Computed values

Crystal & Case & Theory & Remark & log₁₀ Γ (Γ in s⁻¹), minimum-barrier O-to-O proton hop, charge +1, T = 400 °C \\
\hline
interstitial H in amorphous In-Ta-O with an In/Ta atomic ratio of 5/1 & site mean & HISS + transition-state theory with r2SCAN prefactors & a learned potential made the glass; not checked against measurements; leaves out hops that are too fast for the theory, which lowers the mean & 8.1 \\